Calculations on an O atom (bonded to 2 In and 2 Zn; 2.94 Å from the defect) at an O vacancy holding one H (charge +1; as H on metal; the missing O was bonded to 3 In; nearest metals In at 1.9 Å, In at 2.3 Å, In at 2.6 Å, Zn at 3.3 Å and Zn at 3.3 Å) in indium zinc oxide (amorphous, 1 In per 1 Zn) with r2SCAN (remark: such values missed their lab check; a learned potential made the glass; includes a lasting rearrangement of the glass) yield a ¹⁷O quadrupole coupling constant (C_Q) of 2.02 MHz and an electric field gradient asymmetry parameter of 0.54.
Calculations on an iron-on-lanthanum substitution in hexagonal La2O3 (net spin 5 μB at charge 0 and 4 μB at charge -1) with DD-r²SCAN (remark: the host also self-traps holes; such values missed their lab check) yield a vertical PL energy, valence band hole captured by the defect at q = -1 of 1.82 eV and a vertical excitation energy from the VBM to the defect level, initial charge state 0 of 5.06 eV.
Calculations on the complex formed by a silicon-on-zirconium substitution and a calcium-on-zirconium substitution in baddeleyite (ZrO2) (in its lowest form at each charge) with r2SCAN (remark: not checked against measurements) yield a relaxation volume (charge state -2, electron reservoir at the VBM) of 11.2 Å3, a relaxation volume (charge state -2, electron reservoir at the CBM) of 10.9 Å3, a sensitivity of the defect formation energy to biaxial tensile strain in the (001) plane, charge state -2, electron chemical potential at the VBM of -108 meV/% and a formation energy change per unit tensile strain under [100] uniaxial stress, q = -2, E_F at the valence band maximum of -186 meV/%.
With ωB97M-V//r²SCAN+rVV10, we obtain for Cl2 on the bare (110) surface of rutile SnO2 (coverage 0.78 per nm², intact) (remark: not checked against measurements; depends on the slab's thickness; at best metastable, as a reacted form is lower in r2SCAN+rVV10) an adsorbate binding energy E_b (more negative = stronger binding) of -0.63 eV.
Calculations on an O atom (bonded to 1 In, 1 Ga and 1 Zn at 1.86 to 2.17 Å) in amorphous In-Ga-Zn oxide (In:Ga:Zn = 1:2:1) (defect-free, quenched sample 7) with HSE06 on r²SCAN geometries (remark: such values missed their lab check; a learned potential made the glass) yield a ¹⁷O quadrupole coupling constant (C_Q) of 5.33 MHz.
With optB88-vdW//rev-vdW-DF2, we obtain for the surface reaction CH3CH2I* → CH3CHI* + H* on the (111) face of rhodium at an initial methylcyclopentadienyl (MeCp) coverage of 1.9 nm⁻² (1.57 nm² cell) (remark: not checked against measurements; an adsorbed state may be short-lived) a reaction energy with each species adsorbed separately of 0.67 eV.
With r²SCAN+rVV10//rev-vdW-DF2, we obtain for SiHCl3(ad) → SiCl3(ad) + H(ad) on Ni/Si-terminated NiSi(111) precovered with 6.9 × 10¹⁴ Cl atoms/cm² (1.16 nm² cell) (remark: the same calculation in rev-vdW-DF2 missed its lab check on clean surfaces' barriers; the barrier may be too high, as the path starts above the reactants' lowest state; the layer rearranges into a higher form than its reference, and a lower one may exist; it binds differently on the clean surface) a transition-state energy relative to that on the clean surface, both referenced to the gas phase of 0.86 eV.
Calculations on a Zr atom (in C9H17N2Zr; bonded to 2 N and 5 C, and to 2 O of the surface) of the adsorbed product of the step O-H* + ZrCp(NMe2)3 → O-Zr(C5H5)(NMe2)2* + HNMe2 on hydroxylated wurtzite ZnO(0001) (5.6 bridging OH/nm²) (coverage 0.92 per nm²) with PBEsol ΔSCF on r²SCAN+rVV10 geometries (remark: its lab check passed, but had no case like this; the slab has an unscreened polarization field; the slab's own field lowers the top's lines by roughly 0.2 eV against the substrate's; its calibration, in a metal, may not carry over; the product may have lower forms; less sure for a transition metal in a compound) yield a Zr 3d5/2 BE (vs. E_vac of the adsorbate-free surface, one-point calibration to experiment) of 183.62 eV.
With r²SCAN+rVV10, we obtain for the reaction O-InMe2* + N2O → O-InMe(OMe)* + N2 (oxidant's insertion; following O-H* + InMe3 → O-InMe2* + CH4; the grafted In is bonded to one O and one OH of the surface) on hydroxylated bixbyite In2O3(111), with 3.4 bridging OH per nm² (1.78 nm² cell) a highest occupied level of the slab relative to the vacuum level before the reaction of -5.96 eV, a slab LUMO energy relative to vacuum before the reaction step of -4.26 eV, a surface-normal dipole of the simulation cell at the TS minus that of the surface before reaction (positive outwards) of -0.09 e Å and a TS partial charge on the reacting In atom (Hirshfeld partitioning) of 0.53 e.
With PBE0-D3(BJ) on r²SCAN+rVV10 geometries, we obtain for one NO molecule in SiO2 glass of ordinary density modelled by the bond-switching method (at one cell's lowest site, centred 2.8 Å from the nearest atom of the undisturbed glass, closest contact N to O 2.82 Å) (remark: not checked against measurements; the glass is a bond-switching model; the search can miss sites where the gas takes an electron or reacts) a binding energy of the dissolved species in the host (free gas as zero, negative if bound) of -0.26 eV.
Calculations on a gold-on-hafnium substitution in ordered Hf0.5Zr0.5O2 (Pc) (net spin 0 μB at charge -1 and 1 μB at charge -2) with DD-r²SCAN (remark: the host also self-traps holes; such values missed their lab check) yield an emission FWHM at 0 K for hole capture in charge state -2 of 0.59 eV.
Calculations on Tc on Ti's site in rutile TiO2 (P42/mnm) (charge -2, spin 3/2, about Cs symmetry, nucleus: O with 2 Ti at 1.86 to 1.94 Å and 1 Tc at 2.05 Å, 2.05 Å from the atom with the most spin, mean of 2 alike) with HSE06 (remark: this charge is never the stable one) yield a ¹⁷O isotropic hyperfine coupling constant of -0.44 MHz, a ¹⁷O anisotropic HFCC A_aniso (A∥ = A_iso + 2A_aniso) of -1.65 MHz, a nuclear quadrupole coupling constant of ¹⁷O of -2.68 MHz, an asymmetry parameter η of 0.68, a local spin population from Voronoi analysis of 0.037 electrons and a net p-electron spin within the atom's projector augmented-wave sphere of 0.018 electrons.
With ωB97M-V/C-PCM//B3LYP-D4, we obtain for aqueous Ge-O scission with H3PO4 as the etching species (Ge(OH)3-OGe(OH)3 cluster for GeO2) (6 further explicit waters, etchant at 1 mol/L, associative path) (remark: this method missed its lab check; no saddle was found, so a constrained structure stands in for it) a G_rel of the 3rd TS (Ge-O bond-breaking step, T = 25 °C, zero at isolated reactants) of 39.1 kJ mol⁻¹.
With r2SCAN, we obtain for the complex formed by a hydrogen interstitial defect and a boron-on-indium substitution in zinc-blende InP (F-43m) (charge +1, C3v symmetry, local vibrational mode: the 2nd highest of 10, 2-fold degenerate) a ¹¹B→¹⁰B isotope shift of the harmonic frequency for the defect's B atom of 25.7 1/cm.
With RPBE//rev-vdW-DF2, we obtain for dissociation of adsorbed Si2H6 into SiH3SiH2* and H* on Si-terminated NiSi2(111) bearing 1.7 PF3 per nm² (1.15 nm² cell) (remark: an adsorbed state may be short-lived) a reverse E_a relative to isolated adsorbed products of 1.47 eV.
Calculations on the recoil ejection of F from the surface of MgO(100) with 2 F substituted for each O at 5.7 per nm², from the bare surface (kick along the outward normal to the F atom, which has 3 F-Mg bonds to the surface and is outermost, 1.41 nm² cell at 0 K) with r²SCAN molecular dynamics (remark: not checked against measurements) yield an outward kinetic energy of the emitted fluorine atom far from the surface, estimated for a recoil of 11.02 eV of 1.36 eV.